First-principles data

An N atom (bonded to 2 C and Ta, and to Hf of the surface; one of 2 alike) of intact adsorbed Ta(NMe2)5 on clean m-HfO2(-111) (coverage = 0.76/nm2) was studied in PBEsol ΔSCF on r2SCAN+rVV10 geometries (remark: not checked against measurements; partly dissociated, with a bond stretched by over 18%), where its N 1s core-level shift vs. N bonded to 2 C and Ta in gas-phase Ta(NMe2)5, averaged over 5 such atoms equals -0.07 eV.